formula	case	functional	remark	result
a-ZrSiO4	one Ne atom, at one cell's bottleneck, in a ring of 2 Zr, 4 Si and 6 O atoms, centred 1.61 Å from the nearest atom of the undisturbed glass, closest contact Ne to O 2.32 Å	r²SCAN+rVV10	a learned potential made the glass	jump distance 6.0 Å; maximum displacement of any glass atom between the initial and final states of the hop 0.2 Å; single-hop migration barrier from the shallower site (coarser settings) 0.74 eV; single-jump Ea from the more stable side (coarser settings) 1.20 eV
amorphous In-Ga-Zn oxide (In:Ga:Zn = 10:1:1)	In atom (neighbours O at 2.10, 2.15, 2.19, 2.29, 2.31 and 2.37 Å; nearest metal In at 3.32 Å), defect-free, quenched sample 6	LAK ΔSCF on r²SCAN geometries	not checked against measurements; a learned potential made the glass	ΔEB(In 3d) with respect to the pristine-film In average 0.14 eV
missing oxygen atom in amorphous In-Ga-Zn oxide with In, Ga and Zn in the atomic ratio 1:4:1	site average	r²SCAN + transition-state theory	a learned potential made the glass; not checked against measurements	lg(k/s⁻¹) of lowest-barrier vacancy hopping at 100 °C in charge state +2 4.4; lg(k/s⁻¹) of lowest-barrier vacancy hopping at 250 °C in charge state +2 6.9; lg(k/s⁻¹) of lowest-barrier vacancy hopping at 400 °C in charge state +2 8.3
a-InGaO (In:Ga = 3:1)	O atom (bonded to 2 In and 2 Ga; 3.45 Å from the defect) at interstitial H (charge -1; as a hydroxyl; nearest metals In at 2.5 Å, Ga at 2.7 Å, In at 2.8 Å, In at 2.8 Å and In at 3.1 Å)	LAK on r²SCAN geometries	such values missed their lab check; a learned potential made the glass; metals trap two of the electrons, and in HSE06 such forms are almost never as stable as charge +1	C_Q (e²qQ/h) of ¹⁷O 1.50 MHz
cubic boron monoarsenide	Ni substitutional on B, charge +1, defect conc. 1E20 cm-3, w/o free-carrier scattering	PBEsol (partly with r²SCAN force constants) + T-matrix and Boltzmann transport	the same calculation in r2SCAN missed its lab check on dopants that give free carriers; rough, as its electronic state depends on the k-points; the force constants are rough; sensitive to a small gap between the defect's levels	avg. phonon-defect scattering rate (ΔIFC only, f = 1.5 THz) 5.8 ns⁻¹; avg. phonon-defect scattering rate (ΔIFC only, f = 2 THz) 34 ns⁻¹; avg. phonon-defect scattering rate (ΔIFC only, f = 3 THz) 190 ns⁻¹; avg. phonon-defect scattering rate (ΔIFC only, f = 4 THz) 110 ns⁻¹; avg. phonon-defect scattering rate (ΔIFC only, f = 6 THz) 66 ns⁻¹; avg. phonon-defect scattering rate (ΔIFC only, f = 8 THz) 67 ns⁻¹
c-diindium trioxide	Li substitutional on In, C2 In site, +1 charge, spin-polarized with 1 unpaired electron(s), phonon–carrier scattering neglected, defect density 1e20 cm⁻³	r²SCAN + T-matrix and Boltzmann transport	this method missed its lab check on dopants that give free carriers; the defect's scattering is probably a little low; leaves out scattering by the defect's spin or reorientation; rough, as an atom is too loosely held to be harmonic	phonon thermal conductivity kph at 300 K for a Casimir length of 20 nm 3.12 W/m-K; phonon thermal conductivity kph at 300 K for a Casimir length of 100 nm 4.71 W/m-K; phonon thermal conductivity kph at 300 K for a Casimir length of 1000 nm 7.51 W/m-K
beta-trisilicon tetranitride	P substitutional on N, N(6h) site, charge -2, P displaced off the lattice site, without free-carrier scattering, 1e20 cm⁻³ defects, 300 K, single-mode RTA	PBEsol (partly with r²SCAN force constants) + T-matrix and Boltzmann transport	the same calculation in r2SCAN missed its lab check on dopants that give free carriers; the defect's scattering is probably a little low; this method makes the pure crystal's conductivity far too high	frequency below which phonons contribute 50% of κL 2.6 THz; cutoff phonon mean free path for 50% accumulation of κ_lat 340 nm
addition reaction OsO4 + H2S → OsO3(OH)(SH) in the gas phase	-	transition-state theory with Eckart tunneling on ωB97M-V//ωB97X-D3(BJ)	not checked against measurements; may be far slower at low pressure	log10 P_rxn (per collision, T = 100 °C, high-pressure limit) -20.4; log10 P_rxn (per collision, T = 200 °C, high-pressure limit) -17.0; log10 P_rxn (per collision, T = 300 °C, high-pressure limit) -14.7; log10 P_rxn (per collision, T = 400 °C, high-pressure limit) -13.0
amorphous In-Ga-Zn-O (In:Ga:Zn = 3:1:1)	In atom (bonded to 6 O; 3.39 Å from the defect) at an O vacancy (charge 0; the missing O was bonded to 1 In and 2 Ga; nearest metals In at 1.5 Å, Ga at 1.6 Å, Ga at 2.4 Å, Zn at 2.7 Å and In at 3.4 Å)	r²SCAN	such values missed their lab check, which had only other elements; a learned potential made the glass	¹¹⁵In NMR quadrupolar coupling parameter C_Q 160 MHz; EFG asymmetry parameter η 0.41
the gas-phase oxidative addition IrCp(CO) + Cl2 → IrCpCl2(CO)	-	ωB97M-V//ωB97X-D3(BJ)	this method missed its lab check on transition metals' reaction enthalpies; strong spin-orbit coupling is left out	ΔH_rxn at 298 K -402.3 kJ mol⁻¹; Gibbs free energy of the products relative to the reactants at 100 °C and 1 bar -343.9 kJ mol⁻¹; Gibbs free energy of the products relative to the reactants at 200 °C and 1 bar -328.0 kJ mol⁻¹; Gibbs free energy of the products relative to the reactants at 300 °C and 1 bar -312.2 kJ mol⁻¹; Gibbs free energy of the products relative to the reactants at 400 °C and 1 bar -296.4 kJ mol⁻¹
a-InZnO (In:Zn = 1:5)	In atom (bonded to 6 O; 3.47 Å from the defect) at an O vacancy (charge +2; the missing O was bonded to 4 Zn; nearest metals Zn at 2.0 Å, Zn at 2.1 Å, Zn at 2.3 Å, Zn at 2.5 Å and Zn at 3.3 Å)	HSE06 on r²SCAN geometries	such values missed their lab check, which had only other elements; a learned potential made the glass; includes a lasting rearrangement of the glass; the sign means little, as η is near 1	¹¹⁵In NMR quadrupolar coupling parameter C_Q 224 MHz
InAlP2 (P-4m2) with O on 6.25% of the P sites (1.4×10²¹ cm⁻³)	ordered alloy, periodic array of neutral dopants, at the undoped r2SCAN lattice, no spin-orbit coupling	HSE06 on r²SCAN geometries	not checked against measurements	calculated mean in-gap impurity-band position ⟨EIB⟩ − E_VBM (minority spin) 1.57 eV; calculated lower edge of the spin-down (minority) in-gap impurity band relative to EV 1.12 eV; calculated minority-spin in-gap impurity band maximum above the valence band edge 1.64 eV; occupied fraction of the minority-spin impurity band in the gap 0.0 %; O-projected weight of the in-gap impurity band (minority spin) 10 %; weight of the minority-spin in-gap impurity band on the neighbors of O 45 %